compound	case	theory	remark	result
V_O defect in the interface region of a-Al2O3 on a-InGaZnO4	6.6 Å into the amorphous InGaZnO4 from interface 2, total charge +2, reaction: H in the O vacancy + H on a nearby anion → the vacancy + H2	r2SCAN + harmonic transition-state theory	one path at one site in one model; the reactants have a lower arrangement; only H's modes are counted; no tunnelling; not checked against measurements	hydrogen/deuterium rate ratio of the forward reaction at 125 °C 3.7; hydrogen/deuterium rate ratio of the forward reaction at 400 °C 2.2
V_O defect in the interface region of a-HfO2 on a-InGaZn4O7	0.9 Å into the amorphous InGaZn4O7 from interface 2, total charge 0, reaction: the O vacancy + H2 → 2 H on its cations	r2SCAN + harmonic transition-state theory	one path at one site in one model; more than one step, with one saddle converged; only H's modes are counted, with one too many at the saddle; no tunnelling; not checked against measurements	hydrogen/deuterium rate ratio of the forward reaction at 125 °C 3.2; hydrogen/deuterium rate ratio of the forward reaction at 400 °C 1.9; reverse-rate isotope ratio, H over D, at T = 125 °C 1.6; reverse-rate isotope ratio, H over D, at T = 400 °C 1.2
near-interface Si dangling bond with two O and one Si back-bonds at SiO2 on Si(110)	1.4 Å into the amorphous SiO2 from interface 1, total charge +1, reaction: Si-H + H on an anion → bare Si + H2	r2SCAN + harmonic transition-state theory	one path at one site in one model; only H's modes are counted; no tunnelling; the same calculation in HSE06 missed its lab check	hydrogen/deuterium rate ratio of the forward reaction at 125 °C 3.9; hydrogen/deuterium rate ratio of the forward reaction at 400 °C 2.4; reverse-rate isotope ratio, H over D, at T = 125 °C 2.0; reverse-rate isotope ratio, H over D, at T = 400 °C 1.9
N dangling bond (backed by two Si) near the interface of nitrided SiO2 on Si0.75Ge0.25(110) strained to Si	0.3 Å into the amorphous SiO2 from interface 2, total charge +1, reaction: N-H + H in a bond of the channel → bare N + H2	r2SCAN + harmonic transition-state theory	one path at one site in one model; a route with other bond changes is lower; only H's modes are counted; no tunnelling; not checked against measurements	hydrogen/deuterium rate ratio of the forward reaction at 125 °C 3.3; hydrogen/deuterium rate ratio of the forward reaction at 400 °C 2.3; reverse-rate isotope ratio, H over D, at T = 125 °C 1.9; reverse-rate isotope ratio, H over D, at T = 400 °C 2.0
an O vacancy near the interface of amorphous SiO2 on amorphous InGaZnO4 (model 2)	5.4 Å into the amorphous SiO2 from interface 1, total charge 0, reaction: Si-Si + HCl → Si-Cl + H-Si	r2SCAN + harmonic transition-state theory	one path at one site in one model; may include a change elsewhere in the stack; only H's modes are counted; no tunnelling; not checked against measurements	hydrogen/deuterium rate ratio of the forward reaction at 125 °C 1.8; hydrogen/deuterium rate ratio of the forward reaction at 400 °C 1.6; reverse-rate isotope ratio, H over D, at T = 125 °C 2.5; reverse-rate isotope ratio, H over D, at T = 400 °C 1.8
trivalent Si center back-bonded to two N atoms and one O atom near the Si(001)/Si2N2O interface	3.5 Å into the amorphous Si2N2O from interface 1, total charge 0, reaction: Si• + H2 → Si-H + H	r2SCAN + harmonic transition-state theory	one path at one site in one model; only H's modes are counted; no tunnelling; not checked against measurements	hydrogen/deuterium rate ratio of the forward reaction at 125 °C 4.4; hydrogen/deuterium rate ratio of the forward reaction at 400 °C 2.7
C dangling bond (backed by three Si, a C adatom on the hollow site) near the interface of SiO2 on the polar faces of 4H-SiC (model 4)	0.5 Å into the amorphous SiO2 from interface 1, the Si face, (0001), of 4H-SiC against SiO2, total charge 0, reaction: C• + H2 → C-H + H	r2SCAN + harmonic transition-state theory	one path at one site in one model; the released atom ends up bonded, not free; only H's modes are counted; no tunnelling; the same calculation in HSE06 missed its lab check	hydrogen/deuterium rate ratio of the forward reaction at 125 °C 3.9; hydrogen/deuterium rate ratio of the forward reaction at 400 °C 2.7; reverse-rate isotope ratio, H over D, at T = 125 °C 7.2; reverse-rate isotope ratio, H over D, at T = 400 °C 3.1
V_O defect in the interface region of a-Al2O3 on a-InGaZn4O7	2.1 Å into the amorphous Al2O3 from interface 2, total charge +1, reaction: H in the O vacancy → the vacancy + H on a nearby anion	r2SCAN + harmonic transition-state theory	one path at one site in one model; the reactants have a lower arrangement; only H's modes are counted; no tunnelling; not checked against measurements	hydrogen/deuterium rate ratio of the forward reaction at 125 °C 1.8; hydrogen/deuterium rate ratio of the forward reaction at 400 °C 1.6